{"formula": "Na2Mn3RuO8", "sg": "P63mc", "xc": "DFT (r2SCAN)", "largest single-site spin moment (m_max) [μ_B]": 3.850}
{"formula": "Cu2SnF6", "sg": "P-31m", "xc": "PBE+D3", "largest single-site spin moment (m_max) [μ_B]": 0.133}